First-principles data

* monoclinic O5SbV (C2/c), calculated at 300 K: r2SCAN median mean free path (MFP) of heat-conducting phonons 15 nm, median group velocity of heat-carrying phonons 2.9 km/s, median relaxation time of heat-carrying phonons 5.2 ps